clean Ru(0001), (2,4-dimethylpentadienyl)(ethylcyclopentadienyl)ruthenium adsorbed, 1.01 nm² periodic slab model by r2SCAN+rVV10 (remark: crowded by its periodic images; the adsorbed molecule has a nearly broken bond) → shortest Ru(molecule)–Ru(surface) distance 2.60 Å, closest C···Ru contact, C of the molecule to Ru of the surface 2.10 Å, largest relative Ru–C bond length change (elongation) in the adsorbed molecule 100 %, Bader net charge of the adsorbate -0.73 e